First-principles data

At the r2SCAN+rVV10 with HSE06 band edges level, a film of SrTiO3(100) [Pm-3m] on Cu2CdSnS4(001) [I-42m] shows a valence offset (film less substrate) of -1.46 eV and a conduction offset (film less substrate) of 0.810 eV.
According to r2SCAN+rVV10, ZrB12(110) [Fm-3m] on a BiI3(01-12) [R-3] substrate has a shortest distance across of 2.26 Å and an interface dipole of -0.804 eV.
According to HSE06 + SOC, the junction between GaSb0.375As0.625 and Al0.75Ga0.25As0.6875Sb0.3125, pseudomorphic on GaAs(001) has an electron barrier from the first layer into the second of 0.0581 eV, a hole barrier from the first layer into the second of 0.422 eV, a theoretical first layer's gap of 0.859 eV and a theoretical second layer's gap of 1.34 eV.
At the HSE06 + SOC level, the junction between In0.375Ga0.625As0.4375P0.5625 and AlAs, pseudomorphic on GaAs(110) shows an electron barrier from the first layer into the second of 0.0906 eV, a hole barrier from the first layer into the second of 0.392 eV, a theoretical first layer's gap of 1.49 eV and a theoretical second layer's gap of 1.97 eV.
At the r2SCAN+rVV10 with HSE06 band edges level, P63/mmc PtSn(10-10) on Ibam SiSe2(010) (remark: this method failed a lab check: a barrier's change between two metals on one substrate) shows an electron barrier of 0.844 eV and a hole barrier of 1.81 eV.
According to r2SCAN+rVV10 with HSE06 band edges, P212121 GeF2(011) on Fm-3m NaI(100) has a valence offset (film less substrate) of -1.20 eV and a conduction offset (film less substrate) of -0.523 eV.
According to r2SCAN+rVV10, NiSi3P4(101) [I-42m] on a ZnO(11-20) [P63mc] substrate has a work of separation of 1.53 J/m², a shortest distance across of 1.64 Å and an interface dipole of 0.423 eV.
According to r2SCAN with HSE06 band edges, Rh/Cd2SeTe(110) (remark: this method failed a lab check: a barrier's change between two contacts on one III–V crystal; this method failed a lab check: a barrier's change between two nitrides or other such compounds on Si or Ge) has an electron barrier of -0.150 eV and a hole barrier of 1.25 eV.
At the r2SCAN+rVV10 level, P6/mmm YGa2(0001) on Fm-3m Al(111) shows a work of separation of 2.28 J/m², a shortest distance across of 2.91 Å and a contact potential of -0.535 eV.
According to r2SCAN+rVV10, SnO2(110) [P42/mnm] on a SiC2N4(100) [Pn-3m] substrate, fit 2 has a shortest distance across of 1.65 Å.
According to r2SCAN+rVV10, manganese mononitride (F-43m) has a volume of 10.8 Å³ per atom.
At the r2SCAN+rVV10 level, Mo2C(010) [Pbcn] on a ZnV2O6(001) [C2/m] substrate (remark: this method failed a lab check: work of separation) shows a work of separation of 2.23 J/m².